DFT results

diamond(001)-2×1, clean, neutral N atom on C's site, cell cross-section 1.01 nm² parallel to the surface; rev-vdW-DF2//r2SCAN+rVV10 (remark: r2SCAN+rVV10 missed its lab check; a carrier lies partly on the slab's underside; includes a rearrangement of the surface; its electronic state is in doubt; the reference's carrier lies at the surface, so it depends on that one's depth); segregation energy to the first (top) atomic layer from the 9th (negative = energetically favored): -3.36 eV; segregation energy from layer 9 to layer 2, negative if favorable: -1.15 eV; ΔE(9→3) between dimer rows, negative when favorable: -0.50 eV; E_seg, 9th → 4th layer, between dimer rows (negative if favorable): -0.51 eV; energy of the atom in the fourth layer under a dimer row relative to the ninth layer: -0.97 eV; ΔE(9→6), negative when favorable: -0.32 eV
H-covered 3C-SiC(001)-2×1, neutral B atom on Si's site, 1.52 nm² cell; rev-vdW-DF2//r2SCAN+rVV10 (remark: r2SCAN+rVV10 missed its lab check; a carrier lies partly on the slab's underside; may include the trapping of the dopant's carrier); segregation energy to the first (top) atomic layer from the 9th (negative = energetically favored): -1.01 eV; ΔE(9→3) between dimer rows, negative when favorable: 0.29 eV; E_seg (layer 9 → layer 1), with that site's H released as ½ H₂(g), negative if favorable: -1.17 eV
hydrogen-terminated Si(001)-2×1 surface with an in-plane strain of −3.0%, neutral In atom on Si's site, calculated in a cell of 2.22 square nanometers; RPBE//r2SCAN+rVV10 (remark: r2SCAN+rVV10 missed its lab check); segregation energy from the ninth atomic layer to the top atomic layer (negative if favourable): -0.63 eV; E_seg from layer 9 to layer 2, negative if favourable: -0.24 eV; layer-9-to-layer-3 segregation energy at a between-row site, negative for favourable segregation: -0.39 eV; segregation energy from the ninth atomic layer to the third atomic layer (under a dimer row), negative if favorable: 0.00 eV; energy to move the atom from the ninth to the fourth atomic layer in the trough between dimer rows, negative if favourable: -0.27 eV; fourth-layer under-dimer-row segregation energy relative to the ninth layer, negative if favourable: 0.21 eV
bare germanium (001) wafer surface, 2×1 reconstructed, neutral Pb atom on Ge's site, cell cross-section 1.28 nm² parallel to the surface; HSE06-D3(BJ)//r2SCAN+rVV10 (remark: r2SCAN+rVV10 missed its lab check); segregation energy to the first (top) atomic layer from the 9th (negative = energetically favored): -1.15 eV; segregation energy from layer 9 to layer 2, negative if favorable: -0.35 eV; ΔE(9→3) between dimer rows, negative when favorable: -0.28 eV; E_seg, 9th → 4th layer, between dimer rows (negative if favorable): -0.19 eV; ΔE(9→6), negative when favorable: -0.02 eV